Simulation summary

r²SCAN+rVV10//rev-vdW-DF2 run on CO-covered Ir(100), 1.19 nm² surface supercell (remark: a forced packing, past saturation) finished: ΔE_ads per adsorbate (mean, 15.1 nm^-2, negative = exothermic) = -1.82 eV, ΔE_ads per adsorbate (mean, 16.8 nm^-2, negative = exothermic) = -1.49 eV
rev-vdW-DF2 run on NO-covered Rh(100), 1.16 nm² surface supercell (remark: at best metastable in rev-vdW-DF2; a forced packing, past saturation) finished: ΔE_ads per adsorbate (mean, 15.5 nm^-2, negative = exothermic) = -1.86 eV
optB88-vdW//rev-vdW-DF2 run on layer of adsorbed AlCl on aluminum-terminated NiAl (100), 1.0 nm² surface supercell (remark: not checked against measurements) finished: ΔE_ads per adsorbate (mean, 1.0 nm^-2, negative = exothermic) = -2.63 eV, ΔE_ads per adsorbate (mean, 3.0 nm^-2, negative = exothermic) = -2.44 eV, ΔE_ads per adsorbate (mean, 4.0 nm^-2, negative = exothermic) = -2.39 eV, ΔE_ads per adsorbate (mean, 5.0 nm^-2, negative = exothermic) = -2.32 eV, ΔE_ads per adsorbate (mean, 6.0 nm^-2, negative = exothermic) = -2.25 eV, ΔE_ads per adsorbate (mean, 7.0 nm^-2, negative = exothermic) = -2.20 eV
optB88-vdW//rev-vdW-DF2 run on an adlayer of NO on Al/Cu-terminated θ-CuAl2(101), 1.41 nm² cell (remark: not checked against measurements; the surface itself rearranges) finished: ΔE_ads per adsorbate (mean, 4.3 nm^-2, negative = exothermic) = -3.06 eV, ΔE_ads per adsorbate (mean, 5.7 nm^-2, negative = exothermic) = -2.96 eV
optB88-vdW//rev-vdW-DF2 run on an adlayer of AlF on Al-terminated D023-ZrAl3(110), 1.47 nm² cell (remark: not checked against measurements; lies above a mixture of thinner and denser layers in rev-vdW-DF2) finished: ΔE_ads per adsorbate (mean, 2.0 nm^-2, negative = exothermic) = -1.72 eV, ΔE_ads per adsorbate (mean, 4.1 nm^-2, negative = exothermic) = -1.72 eV, ΔE_ads per adsorbate (mean, 6.1 nm^-2, negative = exothermic) = -1.77 eV, ΔE_ads per adsorbate (mean, 8.2 nm^-2, negative = exothermic) = -1.82 eV